Simulation summary

Co in P63/mmc, step along [0001] on the (10-10) surface, unreconstructed, terrace ending in a close pair of planes, one layer high, from the vicinal (2-1-10) surface with terraces 3.7 Å wide, lowest-energy edge termination in PBEsol, whose least coordinated atom is Co with 7 neighbours by LDA on rescaled PBEsol geometries (remark: such dipoles came out smaller than the few measured ones) => step dipole moment per repeat unit (positive when it reduces the work function) 0.143 D
cubic W in No. 229, [010] step on the (100) surface, non-reconstructed (501) vicinal slab, 1 ML step height, 7.9 Å terrace width by r2SCAN+rVV10 on rescaled PBEsol geometries (remark: such dipoles came out smaller than the few measured ones) => step dipole moment per repeat unit (positive when it reduces the work function) 0.069 D